DFT results

MnFe3 (P-6m2) was studied in PBEsol, where its formation enthalpy equals -0.03 eV atom⁻¹.
Within PBE, HfZr2Nb2N5 (I4mm) (remark: doubtful: it includes the strain energy of another functional's geometry) is found to have a formation enthalpy of -1.47 eV atom⁻¹.
Within r2SCAN, Cs2NaAgF6 (Fm-3m, no. 225) is found to have a formation enthalpy of -2.33 eV atom⁻¹.
BaSrHfZrO6 (F-43m) was studied in PBE, where its formation enthalpy equals -3.43 eV atom⁻¹.